Crystal & System & Theory & Remark & Fermi contact hyperfine constant for ¹⁹F [MHz] & ¹⁹F axial hyperfine parameter (A∥ − a$_{iso}$)/2 [MHz] \\
\hline
hexagonal GaN & F substituting for N adjacent to In substituting for Ga ($\mathrm{F_{N}}$–$\mathrm{In_{Ga}}$), charge +1, spin 1/2, about Cs symmetry, nucleus: F with 3 Ga at 2.06 to 2.10 Å, part of the defect, 2.56 Å from the atom with the most spin & hybrid DFT (HSE06) & this charge is never the stable one; in a test radical the isotropic part was over 25% off the all-electron value & 1586 & 110 \\